1. SrAuSb (strontium gold antimonide) in P63/mmc: r2SCAN, with independent particles imaginary refractive index k of the film at 365 nm 2.07, 365 nm refractive index (RI) of the film 2.23
2. Nb8V2Tc4O7 (niobium vanadium technetium oxide) in P4/mmm: r2SCAN, with independent particles imaginary refractive index k of the film at 365 nm 2.75, 365 nm refractive index (RI) of the film 3.00
3. Mg2B (magnesium boride) in P-3m1: r2SCAN, with independent particles imaginary refractive index k of the film at 365 nm 2.74, 365 nm refractive index (RI) of the film 0.49
4. Al4Mg2Ca3Si4P2 in C2/m: r2SCAN with the gap of HSE06, with independent particles imaginary refractive index k of the film at 365 nm 2.43, 365 nm refractive index (RI) of the film 3.97
5. RuOsGa2Al2 intermetallic in P4mm: r2SCAN, with independent particles imaginary refractive index k of the film at 365 nm 2.48, 365 nm refractive index (RI) of the film 4.25
6. Ru3Pt3Ga10 intermetallic in P-4n2: r2SCAN, with independent particles imaginary refractive index k of the film at 365 nm 2.57, 365 nm refractive index (RI) of the film 3.53
7. Sr2RhO4 in I41/acd: r2SCAN, with independent particles imaginary refractive index k of the film at 365 nm 0.73, 365 nm refractive index (RI) of the film 2.10
8. AgSi2As3 in Imm2: r2SCAN, with independent particles imaginary refractive index k of the film at 365 nm 2.82, 365 nm refractive index (RI) of the film 3.66
9. Ag3CuO6 in P1: r2SCAN+U with the gap of HSE06, with independent particles imaginary refractive index k of the film at 365 nm 2.03, 365 nm refractive index (RI) of the film 3.81
10. TiNb2O3 (titanium niobium oxide) in P4/mmm: r2SCAN+U, with independent particles imaginary refractive index k of the film at 365 nm 2.19, 365 nm refractive index (RI) of the film 1.98
11. Fe3O8 in R-3m: r2SCAN, with independent particles imaginary refractive index k of the film at 365 nm 1.03, 365 nm refractive index (RI) of the film 1.71
12. MgZnSi in Cmmm: r2SCAN, with independent particles imaginary refractive index k of the film at 365 nm 3.75, 365 nm refractive index (RI) of the film 2.29
13. Al4Be20RuCo4Si in R3m: r2SCAN with the gap of HSE06, with independent particles imaginary refractive index k of the film at 365 nm 2.63, 365 nm refractive index (RI) of the film 3.93
14. AgScTe2 (silver scandium telluride) in P-3m1: r2SCAN+rVV10 with the gap of HSE06, with independent particles imaginary refractive index k of the film at 365 nm 1.57, 365 nm refractive index (RI) of the film 3.50
15. Re2W2CN in P-6m2: r2SCAN, with independent particles imaginary refractive index k of the film at 365 nm 2.48, 365 nm refractive index (RI) of the film 4.15
16. Hf2Co2SnBi intermetallic in P-4m2: r2SCAN, with independent particles imaginary refractive index k of the film at 365 nm 2.92, 365 nm refractive index (RI) of the film 3.52
17. CuGe3Si in R-3m: r2SCAN, with independent particles imaginary refractive index k of the film at 365 nm 2.19, 365 nm refractive index (RI) of the film 3.83
18. ZrPtSn intermetallic in F-43m: r2SCAN with the gap of HSE06, with independent particles imaginary refractive index k of the film at 365 nm 3.41, 365 nm refractive index (RI) of the film 3.64
19. HgCu2SiSe3S in Cm: r2SCAN with the gap of HSE06, with independent particles imaginary refractive index k of the film at 365 nm 0.71, 365 nm refractive index (RI) of the film 3.11
20. ReB2-type manganese diboride: r2SCAN, with independent particles imaginary refractive index k of the film at 365 nm 3.06, 365 nm refractive index (RI) of the film 3.68
21. antiperovskite SnCa3O: r2SCAN with the gap of HSE06, with independent particles imaginary refractive index k of the film at 365 nm 1.69, 365 nm refractive index (RI) of the film 3.18
22. Y3Re7In2 in R-3m: r2SCAN, with independent particles imaginary refractive index k of the film at 365 nm 2.75, 365 nm refractive index (RI) of the film 2.37
23. L12 Pt3Hf in Pm-3m: r2SCAN, with independent particles imaginary refractive index k of the film at 365 nm 3.66, 365 nm refractive index (RI) of the film 3.32
24. SrGe3Si4 in Cm: r2SCAN, with independent particles imaginary refractive index k of the film at 365 nm 3.55, 365 nm refractive index (RI) of the film 3.64